Calculated properties

| crystal | case | theory | remark | shortest intermolecular H···H contact (molecule to inhibitor) [Å] | precursor Y height above the top non-hydrogen atom of the undisturbed layer [Å] | net molecular charge in the adsorbed state (Bader partitioning) [e] |
|---|---|---|---|---|---|---|
| amorphous HfO2 with 6.7 OH per nm² | tris(methylcyclopentadienyl)yttrium adsorbed on a full inhibitor layer of (dimethylamino)trimethylsilane (bound by SiMe3(NMe2) + H* → SiC3H9* + C2H7N; 2.5 per nm²), 1.19 nm² cell | r2SCAN+rVV10 | one patch of a glass that a learned potential made | 2.10 | 1.5 | 0.00 |